DFT results

## ZrTa3SiGe3Te4 [#8]
HSE12s results
remark: doubtful: it includes the strain energy of another functional's geometry
mixing energy relative to ZrTa3Si4Te4 and ZrTa3Ge4Te4 in the I4mm structure: 1.737 meV atom⁻¹

## ZrTa3Si2Ge2Te4 [Fmm2]
r2SCAN results
remark: doubtful: it includes the strain energy of another functional's geometry
mixing energy relative to ZrTa3Si4Te4 and ZrTa3Ge4Te4 in the I4mm structure: 5.193 meV atom⁻¹